[r²SCAN+U] Cs2NaCoF6 (R-3m) (remark: the magnetic order is undecided): site magnetic moment (max.) = 3.17 Bohr magnetons, μ_0M = 0.00 T, energy of the lowest non-ferromagnetic order relative to the ferromagnetic state = 0.0 meV per magnetic atom
[r2SCAN] ScMnCu (P4122): net spin moment = 0.00 Bohr magnetons per atom
[PBE] PbPdO2 (Imma): bulk modulus K = 84 GPa
[r2SCAN] CaCo3B2 (P6/mmm): mean atomic volume = 10.6 Å³/atom
[PBE] Cs2CuNbSe4 (Fddd): theoretical smallest valence-to-conduction band separation at the same k-point = 1.73 eV
[DD-r²SCANH with spin-orbit coupling] HfTa2O6F2 (Cm): theoretical bandgap energy = 5.68 eV
[HSE06] Li2SrP4O12 (C2): net spin moment = 0.00 Bohr magnetons per atom
[r2SCAN] Na2Mg3Pb2 (Ibam): mean atomic volume = 25.8 Å³/atom
[PBE] BaCuAs (P63/mmc): theoretical bandgap energy = 0.00 eV
[HSE06] K2NaZn3P3 (P-6m2): theoretical bandgap energy = 1.54 eV
[r²SCAN+U] CsMnBr4 (C2221): mean atomic volume = 42.2 Å³/atom
[r2SCAN] Zr4Co4Si7 (I4/mmm): net spin moment = 0.00 Bohr magnetons per atom